Ta(NH₃)Cl₂* dissociation to Ta(NH₂)Cl₂* + H* over ε-TaN(101̄1) with N termination by RPBE//rev-vdW-DF2 -> activation barrier from the adsorbed reactant 0.84 eV